r2SCAN+rVV10 run on AsH3 adsorbed on bare Si(100), with buckled dimers (p(2×2)), coverage 0.85 per nm², intact (remark: this method missed its lab check; at best metastable, as a reacted form is lower in r2SCAN+rVV10) finished: E_ads (negative for stable adsorption) = -1.00 eV